Sc2TcGe2 (space group P4/mbm) by r2SCAN -> superconducting gap variation across the Fermi surface (r2SCAN, SOC-corrected where applicable) 100 %, clean-limit λ_L (r2SCAN, SOC-corrected where applicable) 82 nm, ξ_0 (clean limit, r2SCAN + any SOC correction) 147 nm, r2SCAN λ⟨ω²⟩ with spin-orbit correction where applied 198 meV², ω_log 10.7 meV
potassium scandium selenide (KSc3Se4) (space group P63/mmc, no. 194) by r2SCAN -> superconducting gap variation across the Fermi surface (r2SCAN, SOC-corrected where applicable) 79 %, clean-limit λ_L (r2SCAN, SOC-corrected where applicable) 93 nm, ξ_0 (clean limit, r2SCAN + any SOC correction) 122 nm, r2SCAN λ⟨ω²⟩ with spin-orbit correction where applied 167 meV², r2SCAN logarithmically averaged phonon energy ħω_log, with the spin-orbit coupling correction if any 14.4 meV
scandium zirconium nitride (ScZrN2) (space group R-3m, no. 166) by r2SCAN -> superconducting gap variation across the Fermi surface (r2SCAN, SOC-corrected where applicable) 36 %, clean-limit λ_L (r2SCAN, SOC-corrected where applicable) 37 nm, ξ_0 (clean limit, r2SCAN + any SOC correction) 186 nm, r2SCAN λ⟨ω²⟩ with spin-orbit correction where applied 1150 meV², r2SCAN logarithmically averaged phonon energy ħω_log, with the spin-orbit coupling correction if any 39.3 meV
yttrium zinc sulfide (Y4ZnS2) (space group Cmcm, no. 63) by r2SCAN -> superconducting gap variation across the Fermi surface (r2SCAN, SOC-corrected where applicable) 37 %, clean-limit λ_L (r2SCAN, SOC-corrected where applicable) 98 nm, ξ_0 (clean limit, r2SCAN + any SOC correction) 183 nm, r2SCAN λ⟨ω²⟩ with spin-orbit correction where applied 155 meV², r2SCAN logarithmically averaged phonon energy ħω_log, with the spin-orbit coupling correction if any 13.0 meV
molybdenum boride (Mo3B4) (space group Immm, no. 71) by r2SCAN -> superconducting gap variation across the Fermi surface (r2SCAN, SOC-corrected where applicable) 49 %, clean-limit λ_L (r2SCAN, SOC-corrected where applicable) 44 nm, ξ_0 (clean limit, r2SCAN + any SOC correction) 33 nm, r2SCAN λ⟨ω²⟩ with spin-orbit correction where applied 1064 meV², r2SCAN logarithmically averaged phonon energy ħω_log, with the spin-orbit coupling correction if any 25.5 meV
rhodium silicide (RhSi2) (space group Fm-3m, no. 225) by r2SCAN -> superconducting gap variation across the Fermi surface (r2SCAN, SOC-corrected where applicable) 26 %, clean-limit λ_L (r2SCAN, SOC-corrected where applicable) 40 nm, ξ_0 (clean limit, r2SCAN + any SOC correction) 88 nm, r2SCAN λ⟨ω²⟩ with spin-orbit correction where applied 397 meV², r2SCAN logarithmically averaged phonon energy ħω_log, with the spin-orbit coupling correction if any 12.6 meV, J_d (clean limit) 70.6 MA/cm²
ZrTi3N4 (space group Cmmm) by r2SCAN -> superconducting gap variation across the Fermi surface (r2SCAN, SOC-corrected where applicable) 35 %, clean-limit λ_L (r2SCAN, SOC-corrected where applicable) 37 nm, ξ_0 (clean limit, r2SCAN + any SOC correction) 37 nm, r2SCAN λ⟨ω²⟩ with spin-orbit correction where applied 1206 meV², r2SCAN logarithmically averaged phonon energy ħω_log, with the spin-orbit coupling correction if any 29.6 meV
molybdenum carbide (Mo2C) (space group P-31m, no. 162) by r2SCAN -> superconducting gap variation across the Fermi surface (r2SCAN, SOC-corrected where applicable) 30 %, clean-limit λ_L (r2SCAN, SOC-corrected where applicable) 60 nm, ξ_0 (clean limit, r2SCAN + any SOC correction) 17 nm, r2SCAN λ⟨ω²⟩ with spin-orbit correction where applied 1064 meV², r2SCAN logarithmically averaged phonon energy ħω_log, with the spin-orbit coupling correction if any 21.5 meV
RuB2 (space group Pmmn) by r2SCAN -> superconducting gap variation across the Fermi surface (r2SCAN, SOC-corrected where applicable) 149 %, clean-limit λ_L (r2SCAN, SOC-corrected where applicable) 64 nm, ξ_0 (clean limit, r2SCAN + any SOC correction) 1027 nm, r2SCAN λ⟨ω²⟩ with spin-orbit correction where applied 765 meV², r2SCAN logarithmically averaged phonon energy ħω_log, with the spin-orbit coupling correction if any 30.4 meV
scandium ruthenium silicide (Sc3RuSi3) (space group Pnma, no. 62) by r2SCAN -> superconducting gap variation across the Fermi surface (r2SCAN, SOC-corrected where applicable) 47 %, clean-limit λ_L (r2SCAN, SOC-corrected where applicable) 125 nm, ξ_0 (clean limit, r2SCAN + any SOC correction) 182 nm, r2SCAN λ⟨ω²⟩ with spin-orbit correction where applied 323 meV², ω_log 21.1 meV
scandium titanium nitride (Sc2Ti2N3) (space group C2/m, no. 12) by r2SCAN -> superconducting gap variation across the Fermi surface (r2SCAN, SOC-corrected where applicable) 194 %, clean-limit λ_L (r2SCAN, SOC-corrected where applicable) 86 nm, ξ_0 (clean limit, r2SCAN + any SOC correction) 1769 nm, r2SCAN λ⟨ω²⟩ with spin-orbit correction where applied 712 meV², ω_log 40.1 meV
intermetallic Sr2Ag5Ga5 (space group Pmmm, no. 47) by r2SCAN -> superconducting gap variation across the Fermi surface (r2SCAN, SOC-corrected where applicable) 71 %, clean-limit λ_L (r2SCAN, SOC-corrected where applicable) 45 nm, ξ_0 (clean limit, r2SCAN + any SOC correction) 315 nm, r2SCAN λ⟨ω²⟩ with spin-orbit correction where applied 81 meV², r2SCAN logarithmically averaged phonon energy ħω_log, with the spin-orbit coupling correction if any 9.5 meV
titanium vanadium carbide (Ti2VC3) (space group Immm, no. 71) by r2SCAN -> superconducting gap variation across the Fermi surface (r2SCAN, SOC-corrected where applicable) 60 %, clean-limit λ_L (r2SCAN, SOC-corrected where applicable) 52 nm, ξ_0 (clean limit, r2SCAN + any SOC correction) 112 nm, r2SCAN λ⟨ω²⟩ with spin-orbit correction where applied 1229 meV², r2SCAN logarithmically averaged phonon energy ħω_log, with the spin-orbit coupling correction if any 37.0 meV, thermodynamic critical field μ₀H_c(T = 0 K) 44 mT
indium sulfide (In2S) (space group R-3m, no. 166) by r2SCAN -> superconducting gap variation across the Fermi surface (r2SCAN, SOC-corrected where applicable) 40 %, clean-limit λ_L (r2SCAN, SOC-corrected where applicable) 73 nm, ξ_0 (clean limit, r2SCAN + any SOC correction) 84 nm, r2SCAN λ⟨ω²⟩ with spin-orbit correction where applied 135 meV², ω_log 8.7 meV
MgSc2S3 (space group P-3m1) by r2SCAN -> superconducting gap variation across the Fermi surface (r2SCAN, SOC-corrected where applicable) 99 %, clean-limit λ_L (r2SCAN, SOC-corrected where applicable) 77 nm, ξ_0 (clean limit, r2SCAN + any SOC correction) 138 nm, r2SCAN λ⟨ω²⟩ with spin-orbit correction where applied 268 meV², r2SCAN logarithmically averaged phonon energy ħω_log, with the spin-orbit coupling correction if any 18.2 meV
intermetallic Nb3Mo3Al2 (space group R32, no. 155) by r2SCAN -> superconducting gap variation across the Fermi surface (r2SCAN, SOC-corrected where applicable) 52 %, clean-limit λ_L (r2SCAN, SOC-corrected where applicable) 91 nm, ξ_0 (clean limit, r2SCAN + any SOC correction) 15 nm, r2SCAN λ⟨ω²⟩ with spin-orbit correction where applied 387 meV², r2SCAN logarithmically averaged phonon energy ħω_log, with the spin-orbit coupling correction if any 18.4 meV, J_d (clean limit) 83.82 MA/cm²
AlB2 (space group P6/mmm) by r2SCAN -> superconducting gap variation across the Fermi surface (r2SCAN, SOC-corrected where applicable) 98 %, clean-limit λ_L (r2SCAN, SOC-corrected where applicable) 26 nm, ξ_0 (clean limit, r2SCAN + any SOC correction) 535 nm, r2SCAN λ⟨ω²⟩ with spin-orbit correction where applied 1621 meV², ω_log 47.4 meV
hexagonal NbB2 by r2SCAN -> superconducting gap variation across the Fermi surface (r2SCAN, SOC-corrected where applicable) 50 %, clean-limit λ_L (r2SCAN, SOC-corrected where applicable) 31 nm, ξ_0 (clean limit, r2SCAN + any SOC correction) 53 nm, r2SCAN λ⟨ω²⟩ with spin-orbit correction where applied 1533 meV², r2SCAN logarithmically averaged phonon energy ħω_log, with the spin-orbit coupling correction if any 30.1 meV
titanium niobium carbide (TiNb3C4) (space group Cmmm, no. 65) by r2SCAN -> superconducting gap variation across the Fermi surface (r2SCAN, SOC-corrected where applicable) 33 %, clean-limit London penetration depth 41 nm, ξ_0 (clean limit, r2SCAN + any SOC correction) 49 nm, r2SCAN λ⟨ω²⟩ with spin-orbit correction where applied 1387 meV², r2SCAN logarithmically averaged phonon energy ħω_log, with the spin-orbit coupling correction if any 30.5 meV
Nb3SiC (space group Cmcm, no. 63) by r2SCAN -> superconducting gap variation across the Fermi surface (r2SCAN, SOC-corrected where applicable) 47 %, clean-limit λ_L (r2SCAN, SOC-corrected where applicable) 65 nm, ξ_0 (clean limit, r2SCAN + any SOC correction) 331 nm, r2SCAN λ⟨ω²⟩ with spin-orbit correction where applied 528 meV², r2SCAN logarithmically averaged phonon energy ħω_log, with the spin-orbit coupling correction if any 24.9 meV
La6Rh2Ag (space group P-31m) by r2SCAN -> superconducting gap variation across the Fermi surface (r2SCAN, SOC-corrected where applicable) 26 %, clean-limit λ_L (r2SCAN, SOC-corrected where applicable) 121 nm, ξ_0 (clean limit, r2SCAN + any SOC correction) 54 nm, r2SCAN λ⟨ω²⟩ with spin-orbit correction where applied 37 meV², ω_log 3.7 meV
Nb2BN (space group Cmcm, no. 63) by r2SCAN -> superconducting gap variation across the Fermi surface (r2SCAN, SOC-corrected where applicable) 233 %, clean-limit λ_L (r2SCAN, SOC-corrected where applicable) 52 nm, superconducting coherence length in the clean limit 149 nm, r2SCAN λ⟨ω²⟩ with spin-orbit correction where applied 726 meV², r2SCAN logarithmically averaged phonon energy ħω_log, with the spin-orbit coupling correction if any 24.7 meV
yttrium zirconium nitride (YZrN2) (space group R-3m, no. 166) by r2SCAN -> superconducting gap variation across the Fermi surface (r2SCAN, SOC-corrected where applicable) 41 %, clean-limit λ_L (r2SCAN, SOC-corrected where applicable) 39 nm, ξ_0 (clean limit, r2SCAN + any SOC correction) 463 nm, r2SCAN λ⟨ω²⟩ with spin-orbit correction where applied 908 meV², r2SCAN logarithmically averaged phonon energy ħω_log, with the spin-orbit coupling correction if any 37.6 meV
B2 LaMg (space group Pm-3m) by r2SCAN -> superconducting gap variation across the Fermi surface (r2SCAN, SOC-corrected where applicable) 38 %, clean-limit λ_L (r2SCAN, SOC-corrected where applicable) 70 nm, ξ_0 (clean limit, r2SCAN + any SOC correction) 181 nm, r2SCAN λ⟨ω²⟩ with spin-orbit correction where applied 106 meV², r2SCAN logarithmically averaged phonon energy ħω_log, with the spin-orbit coupling correction if any 9.3 meV